HISS run on monoclinic HfO2, As_O center, on the O site with 3 Hf neighbours at a mean 2.08 Å, net spin 0 μB at charge +3 and 1 μB at charge +2, in a metastable form at charge +3 (remark: it has rearranged away from the named sites; one charge is never the lowest (negative U); the host also self-traps holes; such values missed their lab check) finished: vertical emission energy if radiative (hole capture at charge +2) = 1.54 eV, vertical photoionization energy (hole release from charge +3) = 5.11 eV
HSE06 run on quartz (SiO2) [P3_221, #154], O_i center, net spin 1 μB at charge -1 and 0 μB at charge -2, in a metastable form at charge -1 (remark: such energies were too low in their lab check) finished: vertical emission energy if radiative (electron capture at charge -1) = 1.14 eV, vertical photoionization energy (electron release from charge -2) = 5.29 eV, vertical emission energy if radiative (hole capture at charge -2) = 2.54 eV, vertical photoionization energy (hole release from charge -1) = 6.68 eV